crystal, space group, case, method, remark, result
C on Si's site near the interface of SiO2 on 4H-SiC(1-100), -, "2.0 Å into the 4H-SiC from interface 1, at a site bonded to 4 C", HSE06, one site in one model; one charge is only metastable; includes a wider rearrangement of the stack; this method missed its lab check; includes rebonding, E_opt(+2 → +1) above EV of 4H-SiC 1.19 eV; Franck-Condon relaxation energy in charge state +1 after the vertical transition from +2 2.11 eV; configuration coordinate displacement ΔQ for the +2/+1 transition 8.0 amu^½ Å
titanium-doped wurtzite Al0.75Sc0.25N (12.5% of the cation sites) with 4.17% compensating cation vacancies, -, "stress-free, one quasi-random Al28Sc12Ti6N48 cell", r2SCAN+rVV10, -, mean basal-plane Born effective charge of Al (⊥ c) 2.70 e; mean Z*33 of Al (3 ∥ c) 2.85 e; mean basal-plane Born effective charge of Ti (⊥ c) 3.60 e; mean Z*33 of Ti (3 ∥ c) 4.16 e; mean basal-plane Born effective charge of Sc (⊥ c) 3.12 e; mean Z*33 of Sc (3 ∥ c) 3.49 e
orthorhombic ruthenium aluminum boride Ru3Al2B2, Cmmm, "r2SCAN structure, axes c < a < b", LAK + Boltzmann transport with a constant mean free path, not checked against measurements, "transverse Lorentz-force magnetoresistance Δρ/ρ (mean over three axes, B × MFP = 100 T nm) 0.87 %; transverse Lorentz-force magnetoresistance Δρ/ρ (mean over three axes, B × MFP = 1000 T nm) 34 %; orbital magnetoresistance with field parallel to current (average of three axes, B times mean free path = 100 T nm) 0.26 %; orbital magnetoresistance with field parallel to current (average of three axes, B times mean free path = 1000 T nm) 6.7 %"
alpha-quartz SiO2, -, "carbon–lithium complex (C_Si–Li_i), charge 0, C1 symmetry, local vibrational mode: the highest of 3, mainly a stretch of O-C", r2SCAN, -, fractional contribution to the kinetic energy of the mode from one oxygen atom located 1.33 Å from the defect carbon 0.46; proportion of the vibrational mode's kinetic energy localised on the carbon of the defect 0.38; tilt of the defect C atom's oscillation direction away from the c-axis 51 degrees
splitting of SiH2OC(CH3)(CHC(CH3)(O))* on Rh(211) into co-product adsorbates acetylacetonate (acac*) and SiH2*, -, acac: acetylacetonate, harmonic transition-state theory on rev-vdW-DF2, "this method missed its lab check on barriers; the barrier may be too low, as DFT didn't follow the whole path", "log10 k_fwd (s⁻¹) at 200 °C 5.1; log10 k_fwd (s⁻¹) at 300 °C 6.7; log10 k_fwd (s⁻¹) at 400 °C 7.8; 300 °C reverse rate constant per site at unit coverages, log10(k/s⁻¹) 6.3"
a free-standing (112) film of 8 cation layers cut from tetragonal (P42/nmc) HfO2, -, "indexed on a 3.6 × 3.6 × 5.2 Å cell, with 2 × (O replaced by 2 F) on each face per 36 Å² cell", r2SCAN+rVV10, not checked against measurements; it may have no barrier to the lower form; only metastable, mean cation–anion bond length in cation layer 1 (numbered from the higher-vacuum-level side) 2.015 angstrom; mean cation–anion bond length in cation layer 2 (numbered from the higher-vacuum-level side) 2.131 angstrom; mean cation–anion bond length in cation layer 3 (numbered from the higher-vacuum-level side) 2.117 angstrom; mean cation–anion bond length in cation layer 4 (numbered from the higher-vacuum-level side) 2.125 angstrom; mean cation–anion bond length in cation layer 5 (numbered from the higher-vacuum-level side) 2.127 angstrom; mean cation–anion bond length in cation layer 6 (numbered from the higher-vacuum-level side) 2.118 angstrom
TeOBr2⁺ formation from gaseous TeO2Br2⁺ by neutral loss of O, -, -, ωB97M-V//ωB97X-D3(BJ), "not checked against measurements; unsure, as CCSD(T) disagrees", dissociation energy at 0 K 1.20 eV
β-Ga2O3, C2/m, "C on O's site, threefold (two tetrahedral Ga neighbors) O site, charge +4, C relaxed off the site, like an interstitial beside a vacancy, no free-carrier scattering, 1e20 defects/cm³, 300 K, relaxation-time approximation", HSE06 (partly with r2SCAN force constants) + T-matrix and Boltzmann transport, "the same calculation in r2SCAN missed its lab check on dopants that give free carriers; the defect's scattering is probably a little low; rough, as an atom is too loosely held to be harmonic", frequency below which phonons carry 50% of the heat 2.3 THz; phonon mean free path (MFP) at which cumulative κ reaches 50% of the total 19 nm
dissociation of adsorbed SiHN(C(CH3)(NCH(CH3)2))(CH(CH3)2) into adsorbed iPr-amd and adsorbed SiH on Co/Si-terminated CoSi(100), -, "iPr-amd: N,N'-diisopropylacetamidinate", rev-vdW-DF2, not checked against measurements, ΔrE for separately adsorbed species -0.20 eV
zinc blende GaAs, F-43m, "manganese at the gallium position, charge -1, 5 unpaired electrons, no free-carrier scattering, 1e20 defects/cm³", r2SCAN + T-matrix and Boltzmann transport, this method missed its lab check on dopants that give free carriers; the defect's scattering is probably a little low; leaves out scattering by the defect's spin or reorientation, drop in κ_lat at T = 300 K 26 %; increase in thermal resistivity at 300 K 8.1 m K/kW
β-Si3N4, -, "niobium at the silicon position, net spin 0 μB at charge -3 and 1 μB at charge -4, in a metastable form at charge -3", HISS, one charge is never the lowest (negative U); an unsure charge correction; such values missed their lab check, full width at half maximum of the emission band at 0 K for hole capture at charge -4 0.54 eV
all-amorphous Al2O3-on-InGaZn4O7 stack, -, Zn atom (bonded to 3 O at 1.86 to 1.92 Å; 1.8 Å from the defect's centre; at the interface) at an O vacancy with added 2 H (charge +4; 0.3 Å into the amorphous InGaZn4O7 from the interface) in a stack, HSE06, one small model of the interface; includes a wider rearrangement of the stack; atoms move off their sites; the passivant doesn't stay bonded at the defect, q_IAO(Zn) in the ground state 1.50 e
clean Si(001)-2×1, -, "reaction SiH2Cl2(g) → SiHCl2* + H* (dissociative adsorption) at the two atoms of one dimer (bare Si and bare Si), 2.36 nm² cell", transition-state theory on HSE06-D3(BJ)//r2SCAN+rVV10, r2SCAN+rVV10 missed its lab check on barriers, "log₁₀ of the first-order rate constant for reaction from the adsorbed state, in s⁻¹, at 800 °C 11.4; log₁₀ of the first-order rate constant for reaction from the adsorbed state, in s⁻¹, at 1000 °C 11.5"
gas-phase dissociation SiMe(SH) → SiMe + SH, -, -, CCSD(T)//ωB97X-D3(BJ), not checked against measurements, bond dissociation energy (BDE) at 0 K 3.77 eV
gaseous Ta(NMe2)4, -, name: tetrakis(dimethylamido)tantalum, ωB97M-V//ωB97X-D3(BJ), not checked against measurements; the ion is at best metastable, adiabatic electron affinity EA_ad -0.28 eV; vertical electron detachment energy of the anion 0.94 eV
gas-phase dissociative electron attachment e⁻ + ZnEt2(py) → ZnEt(py)⁻ (as loosely held pieces) + C2H5, -, py: pyridine, PBE0-D3(BJ)//ωB97X-D3(BJ), not checked against measurements, minimum energy thermochemically required for the reaction at 0 K 2.05 eV
Cu(111) (clean surface), -, "Sb atom (bonded to 3 Cl, and to Cu of the surface) of intact adsorbed SbCl3, coverage 1.14 per nm²", r2SCAN+rVV10, "at best metastable, as a reacted form is lower", minimum Sb–Cl bond length 2.40 angstrom; maximum bond distance r_max(Sb–Cl) 2.45 angstrom; antimony–copper bond distance to the surface 2.54 angstrom; height relative to the topmost heavy atom of the surface before adsorption 2.4 angstrom
Ni(Me-amd) adsorbed on Si-terminated NiSi2(111), -, "Me-amd: N,N'-dimethylacetamidinate", rev-vdW-DF2, -, Bader charge on the adsorbate (net) -0.77 e; work function change upon adsorption at one adsorbate per 1.15 nm² -1.19 eV; highest adsorbate normal-mode frequency (harmonic approximation) 3084 cm-1
clean (0001) face of Al2O3 in the alpha phase, -, "surface Al atom (bonded to 6 O; 0.7 Å below the adsorbate-free surface's top heavy atom) beside reacted Cl2 (split into Cl (on O) and Cl (on Al)), coverage 0.73 per nm²", PBEsol ΔSCF on r2SCAN+rVV10 geometries, "its lab check passed, but had no case like this; its calibration, in a metal, may not carry over; other products may be lower", "Al 2p3/2 binding energy (referenced to the vacuum level of the adsorbate-free surface, calibrated to one measured line) 78.54 eV"
the gas-phase ion-pair formation e⁻ + Sn(OH)(acac) → Sn(OH)⁺ + acac⁻ + e⁻, -, acac: acetylacetonato, PBE0-D3(BJ)//ωB97X-D3(BJ), not checked against measurements, minimum energy thermochemically required for the reaction at 0 K 7.90 eV
"vacancy-compensated Pb-doped Pca2₁ ZrO2, Pb on 3.12% of cation sites and vacancies on 1.56% of O sites", -, "stress-free, one quasi-random Zr31PbO63 cell", r2SCAN, not checked against measurements, a-axis length 5.302 angstrom; cell length b 5.069 angstrom; c-axis lattice constant 5.116 angstrom
Pt(MeCp)Me3 adsorbed on bare Co(0001), -, "coverage 1.19 per nm², intact", r2SCAN+rVV10, "at best metastable, as a reacted form is lower in r2SCAN+rVV10", "Bader charge on the adsorbate (net, positive for electron loss) -0.16 e; work function shift upon adsorption -1.39 eV; unsigned net spin moment of the adsorbate by Hirshfeld population analysis 0.12 Bohr magnetons"
gaseous GaCl(NH2)2⁻, -, "doublet, anion of: diamidochlorogallium", ωB97X-D3(BJ), -, gallium–chlorine distance 2.332 angstrom; Ga–N interatomic distance (central atom to ligand) 1.920 angstrom; smallest angle subtended at gallium by its chlorine and nitrogen neighbours 102 degrees; largest ∠Cl–Ga–N 111 degrees; N–Ga–N valence angle 108 degrees
the gas-phase reaction Al(CH3CH(CH2)CH3)2(CH2CHCH2) → Al(CH3CH(CH2)CH3)(CH2CHCH2)(CH3CHCH2) + CH3, -, -, a collision-limit estimate on PBE0-D3(BJ) with Lindemann falloff, not checked against measurements, "lg(k_upper / s⁻¹) at 300 °C, 100 Pa of N2 -9.0"
rhombohedral zinc indium gallium oxide ZnInGaO4, R3m, yttrium at the indium position, DD-RSH-CAM, not converged with the cell's size; the carriers may be the host's own; a charge may not be stable; the host's gap may be too wide, E(2+/+) - E_VBM 0.85 eV; E_CBM - E(2+/+) 3.62 eV; E(+/0) - E_VBM 1.10 eV; E_CBM - E(+/0) 3.36 eV
"clean strained Ge(001)-(2×1), ε∥ = −3.0%", -, "reaction SiH4(g) → SiH3* + H* (dissociative adsorption) at the two atoms of one dimer (bare Ge and bare Ge), 2.41 nm² cell", rev-vdW-DF2//r2SCAN+rVV10, not checked against measurements, E_ads before reaction (negative = bound) -0.26 eV; energy change on going from the separated reactants to the product -1.13 eV
cubic RuAl intermetallic, Pm-3m, "step edge parallel to [001] between (110) terraces, unreconstructed, one layer high, from the vicinal (430) surface with terraces 14.7 Å wide, second lowest-energy edge termination in PBEsol at midway chemical potentials, whose least coordinated atom is Ru with 8 neighbours, with 0.5 fewer Al atoms per period than the crystal and its terraces would have, for the Ru atom with 8 neighbours within 3.09 Å", PBEsol, -, z − z_bulk (z along the outward normal of the vicinal surface) -0.23 angstrom; average bond length change relative to bulk -2.2 %; occupied d-band center relative to the Fermi level -1.85 eV
SiGe, F-43m, "recoiling Si atom, bonded to 4 Ge, 144-atom cell at 0 K, kicked along [1 1 0.17], 28° from pointing at a bonded neighbour, on a line that passes 0.5 Å from the Si atom 3.9 Å ahead, one trajectory after a recoil of 22.6 eV", r2SCAN molecular dynamics, -, PKA displacement at t = 3.64 fs 0.45 angstrom; PKA displacement at t = 5.53 fs 0.67 angstrom; PKA displacement at t = 7.56 fs 0.89 angstrom; PKA displacement at t = 11.11 fs 1.21 angstrom; PKA displacement at t = 16.4 fs 1.57 angstrom; PKA displacement at t = 25.16 fs 2.18 angstrom
bare Ru(0001) versus amorphous Si3N4 with 4.3 NH2 and 4.3 NH per nm², -, "initial uptake of bis(ethylcyclopentadienyl)ruthenium after the inhibitor aniline (100 Pa; a layer with a one-molecule gap in each cell wherever it stays), precursor at 10 Pa", transition-state theory on rev-vdW-DF2//r2SCAN+rVV10 (no better than guessing on published processes), "this method missed its lab check on sticking probabilities; first steps on ideal surfaces, not a film's selectivity; one patch of a glass that a learned potential made; the slab has a lower form; this approach missed its lab check on selectivity; uptake on Ru(0001) may be too high; uptake on Si3N4 is rough", base-10 logarithm of the uptake rate on Ru(0001) relative to Si3N4 at 150 °C 24.3; base-10 logarithm of the uptake rate on Ru(0001) relative to Si3N4 at 250 °C 20.7; base-10 logarithm of the uptake rate on Ru(0001) relative to Si3N4 at 350 °C 18.2
sodium–sulfur neutral-atom pair in isolation, -, "lowest electronic state found, spin-unrestricted", scalar-relativistic ωB97M-V, unlike r2SCAN's, excess of α over β electrons at an interatomic distance of 0.15 Å 1; excess of α over β electrons at an interatomic distance of 0.25 Å 1
amorphous indium gallium zinc oxide with an atomic ratio of In:Ga:Zn = 3:1:2, -, "In atom (bonded to 6 O; 3.63 Å from the defect) at an O vacancy (charge 0; the missing O was bonded to 3 In; nearest metals In at 1.3 Å, In at 1.9 Å, In at 2.6 Å, In at 3.6 Å and Zn at 3.8 Å)", r2SCAN, "such values missed their lab check, which had only other elements; a learned potential made the glass", C_Q(¹¹⁵In) -217 MHz; electric-field-gradient (EFG) asymmetry η 0.07
cubic cobalt silicide CoSi2, Fm-3m, "freestanding NW (wire axis ∥ [100], D = 1.04 nm), 36 atoms per repeat, as Co12Si24", RPBE on rescaled r2SCAN geometries, not checked against measurements, E − E_bulk per atom at 0 K 0.515 eV/atom; surface excess energy based on nominal area at 0 K 1.67 J/m2